LiZnTiRuO6 (space group R3) was studied in r2SCAN+U, where its largest atomic moment equals 1.44 μB, its magnetisation equals 0.00 T and its lead of parallel spins over the best other order equals -35 meV per magnetic atom.

BaFe₂O₃ (space group I4₁/amd) was studied in hybrid DFT (HSE06), where its mean altermagnetic splitting in HSE06 equals 0.178 eV.